## TaNbC2 (P-6m2)
DFT-LDA results
electronic density of states near the Fermi level (within about 0.2 eV): 0.432 states/eV per atom
avg. Fermi velocity v_F: 6.131 10⁵ m/s

## rhombohedral AlBNP (R3m)
DFT-LDA results
electronic density of states near the Fermi level (within about 0.2 eV): 0.160 states/eV per atom

## D019 YAl3 (P6_3/mmc)
RPBE results
remark: doubtful
electronic density of states near the Fermi level (within about 0.2 eV): 0.316 states/eV per atom

## hexagonal MoReS4 (P-6m2)
optB88-vdW results
electronic density of states near the Fermi level (within about 0.2 eV): 0.570 states/eV per atom

## rhombohedral BiRuO3 (R3c), ε_biax = -3.6% in the (0001) plane
DFT (PBE) results
electronic density of states near the Fermi level (within about 0.2 eV): 0.792 states/eV per atom
E_strain: 21.21 meV/atom
mean in-plane stress (negative in compression): -5.505 GPa

## orthorhombic NbRuRhCo (Pmmm)
DFT (PBEsol) results
electronic density of states near the Fermi level (within about 0.2 eV): 0.892 states/eV per atom
avg. Fermi velocity v_F: 4.003 10⁵ m/s

## orthorhombic Pd3AlPb2I2 (Imm2)
optB88-vdW results
remark: doubtful: the k-mesh, or the interpolation on it, may be too coarse
electronic density of states near the Fermi level (within about 0.2 eV): 0.357 states/eV per atom

## orthorhombic NiPdGe2 (Pmn2_1), ε_biax = -3% in the (001) plane
r2SCAN+rVV10 results
electronic density of states near the Fermi level (within about 0.2 eV): 0.330 states/eV per atom

## orthorhombic TiTaAl2 (Cmmm)
MS2 results
electronic density of states near the Fermi level (within about 0.2 eV): 0.576 states/eV per atom
avg. Fermi velocity v_F: 4.685 10⁵ m/s

## Pb2TiTaO6 (I4/m)
DFT (r2SCAN) results
electronic density of states near the Fermi level (within about 0.2 eV): 0.288 states/eV per atom

## orthorhombic Ta2VSi6 (C222)
optB86b-vdW results
electronic density of states near the Fermi level (within about 0.2 eV): 0.422 states/eV per atom

## tetragonal Fe5Co3Pt2 (P4/mmm)
DFT-LDA results
remark: doubtful
electronic density of states near the Fermi level (within about 0.2 eV): 0.999 states/eV per atom
spin polarization near the Fermi level: -35.21 %